Calculated properties

We ran r2SCAN+SOC on Rh3Ir(110) surface in Pmmm (10.9-Å-thick slab) and found that its surface energy is 2.33 J m-2.

We ran optB86b-vdW on an Al_Fe center (next to 3 Co, 10 Fe and 1 Ge) in CoFe6Ge in R-3m (sublattice concentration 1/24) (remark: doubtful: it includes the strain energy of another functional's geometry) and found that its energy of substitution is -0.73 eV.

When a neutral Cd_Zn center (site 2 of 2) in Zn2SnCdO4 in Pm (32-atom supercell, elemental reference states) is calculated with rVV10 (remark: doubtful: a label or description may not fit the structure that was computed), the formation energy E_f is 0.93 eV.

We ran r2SCAN+SOC on ZnCuY in P-62m (remark: doubtful: it includes the strain energy of another functional's geometry) and found that its formation energy is -0.35 eV/atom.

When a neutral v_O center (site 2 of 4) in MnBa2As2O8 in P-1 (26-atom supercell, elemental reference states) is calculated with vdW-DF-cx (remark: doubtful: it includes the strain energy of another functional's geometry), the formation energy E_f is 1.89 eV.

We ran DFT-r2SCAN on the (11-20) surface of SrAuAg2 in R3m (4.7 Å film) (remark: doubtful) and found that its work function φ is 3.89 eV.

When a sheet of PtTa2S4Se2 in C2/m (1 layer) is calculated with r2SCAN+SOC, the computed bandgap energy is 0.00 eV.

When a Hf_Sc center in Al3TiSc4 in P4/mmm (sublattice concentration 1/16) is calculated with PBEsol+DMFT, the largest paramagnetic-state d-shell local moment at long times is 1.937 Bohr magnetons and the highest instantaneous on-site magnetic moment of the d electrons is 2.325 Bohr magnetons.